Calculations on Ga8O5(BO4)(BO3)3 [Cm] with r2SCAN yield a hydrostatic pressure coefficient of the energy gap of 49.5 meV/GPa, a computed V(dE_g/dV) of -6.88 eV, a computed direct band gap deformation potential ∂Eg,dir/∂ln V of -7.02 eV and a K of 139 GPa. Calculations on Ta3NbV4O20 [Pm] with r2SCAN yield a hydrostatic pressure coefficient of the energy gap of 6.1 meV/GPa, a computed V(dE_g/dV) of -0.74 eV, a computed direct band gap deformation potential ∂Eg,dir/∂ln V of -0.23 eV and a K of 121 GPa. With r2SCAN+rVV10, we obtain for AuAsS [Pca21] a hydrostatic pressure coefficient of the energy gap of -156 meV/GPa, a computed V(dE_g/dV) of 5.52 eV, a computed direct band gap deformation potential ∂Eg,dir/∂ln V of 3.62 eV and a K of 35.3 GPa. Calculations on NaGeSbO5 [C2/c] with r2SCAN yield a hydrostatic pressure coefficient of the energy gap of 76.1 meV/GPa, a computed V(dE_g/dV) of -7.48 eV, a computed direct band gap deformation potential ∂Eg,dir/∂ln V of -7.48 eV and a K of 98.3 GPa. Calculations on RhVO4 (rhodium vanadate) [Cmcm] with r2SCAN yield a hydrostatic pressure coefficient of the energy gap of 2.0 meV/GPa, a computed V(dE_g/dV) of -0.20 eV and a K of 100 GPa. With r2SCAN, we obtain for Mg6SnO8 [Fm-3m] a hydrostatic pressure coefficient of the energy gap of 43.5 meV/GPa, a computed V(dE_g/dV) of -6.05 eV, a computed direct band gap deformation potential ∂Eg,dir/∂ln V of -6.06 eV and a K of 139 GPa. Calculations on MgGaCrO4 [P4122] with r2SCAN+U yield a hydrostatic pressure coefficient of the energy gap of 18.6 meV/GPa, a computed V(dE_g/dV) of -3.71 eV, a computed direct band gap deformation potential ∂Eg,dir/∂ln V of -3.94 eV, a d(log moment)/d(log volume) of 0.17 and a K of 199 GPa. With r2SCAN, we obtain for BiRuTe [P21/c] a hydrostatic pressure coefficient of the energy gap of 6.9 meV/GPa, a computed V(dE_g/dV) of -0.74 eV, a computed direct band gap deformation potential ∂Eg,dir/∂ln V of -1.70 eV and a K of 106 GPa. Calculations on spinel zirconium(IV) nitride with r2SCAN yield a hydrostatic pressure coefficient of the energy gap of -6.4 meV/GPa, a computed V(dE_g/dV) of 1.38 eV, a computed direct band gap deformation potential ∂Eg,dir/∂ln V of 1.25 eV and a K of 216 GPa. As measured, Zr3N4 (cubic (c-Zr3N4), I-43d) has a bulk modulus of 219 GPa. Calculations on PbFCl-type praseodymium oxychloride with r2SCAN (remark: 4f levels left out) yield a hydrostatic pressure coefficient of the energy gap of -53.9 meV/GPa, a computed V(dE_g/dV) of 4.38 eV, a computed direct band gap deformation potential ∂Eg,dir/∂ln V of 3.85 eV and a K of 81.4 GPa. Calculations on RbTmO2 [R-3m] with r2SCAN (remark: 4f levels left out) yield a hydrostatic pressure coefficient of the energy gap of 10.9 meV/GPa, a computed V(dE_g/dV) of -1.03 eV and a K of 94.0 GPa. With r2SCAN, we obtain for β-zinc tetraborate a hydrostatic pressure coefficient of the energy gap of 42.8 meV/GPa, a computed V(dE_g/dV) of -10.1 eV, a computed direct band gap deformation potential ∂Eg,dir/∂ln V of -10.5 eV and a K of 237 GPa.